DFT results

## W-Co compound WCo (space group P-6m2, hexagonal), (11-20) facet, slab thickness = 8.1 Å
PBEsol results
workfunction: 4.3 eV

## CuSn3O4 (space group P4mm), Al substituting for Sn (site 3 of 3), 8.33% Al
LDA results
DOS within ~0.4 eV of EF: 0.127 states/eV per atom

## ordered Mg0.5Zn0.5O(11-20) (space group R-3m, rhombohedral), slab thickness = 6.1 Å
LDA results
remark: doubtful: it includes the strain energy of another functional's geometry
surface energy per unit area: 2.0 J m-2

## Th2O2SeS (space group P4mm, tetragonal)
SevenNet-0 (machine-learned potential) results
formation energy referenced to the P4/nmm phases of ThOSe and ThOS: 4.196 meV/atom

## Ti2MoWGe4Si4 (space group C2)
PBEsol results
DOS within ~0.4 eV of EF: 0.407 states/eV per atom
formation energy referenced to the C2 phases of TiMoGe2Si2 and TiWGe2Si2: -0.329 meV/atom

## hafnium oxide (HfO2) (space group Pbca, orthorhombic), (001) facet, slab thickness = 10.2 Å
PBEsol results
ionisation energy: 7.3 eV

## Co-Cu compound CoCu (space group P-6m2, hexagonal), (11-20) facet, slab thickness = 8.6 Å
PBE results
DOS within ~0.2 eV of EF: 1.018 states/eV per atom
largest local magnetic moment (spin contribution): 1.772 μB

## HfSSe (space group P2/m, monoclinic)
rev-vdW-DF2 results
directional harmonic mean hole mass ⟨1/mh*⟩⁻¹: 0.260 m0